According to r2SCAN+rVV10, the reaction Ti-O + H2 → Ti-H + H-O of one molecule with one Ti-O bond in amorphous-phase TiO<sub>2</sub> (at one 1.87 Å bond picked for a low transition state, with the attacked Ti bonded to 5 O, and the leaving O to 3 Ti at angles of 101° and 124° to the bond, before the molecule comes) (remark: a learned potential made the glass) has a Bader charge of the attacked Ti of 2.27 e and a Bader charge of the leaving O of -1.16 e.